r²SCAN with semicore states run on amorphous InGaZnO4 with a low mass density of 4.75 g cm⁻³, O atom (bonded to 1 Ga and 2 Zn at 1.81 to 1.91 Å), undefected host, quenched structure no. 1 (remark: such values missed their lab check; a learned potential made the glass) finished: ¹⁷O quadrupole coupling constant (C_Q) = 5.59 MHz